barium digermanide in P-3m1, on the lattice of BaSi2 by DFT-r2SCAN -> mean distance to the nearest neighbour 2.756 Å, mean distance from the Ge site to its 3 nearest neighbours 2.518 Å
CdHg2STe2 in P3m1, on the lattice of MgHg2STe2 by DFT-r2SCAN -> mean distance to the nearest neighbour 2.683 Å, mean distance from the Cd site to its 4 nearest neighbours 2.683 Å
GaY₂Lu₂N₅ in R-3m, on the lattice of Lu2In2GaN5 by DFT-r2SCAN -> mean distance to the nearest neighbour 2.292 Å, mean distance from the Y site to its 6 nearest neighbours 2.362 Å
Al2SSe2 in Cm, on the lattice of Ga2SSe2 by DFT-r2SCAN -> mean distance to the nearest neighbour 2.325 Å, mean distance from the Al site to its 4 nearest neighbours 2.354 Å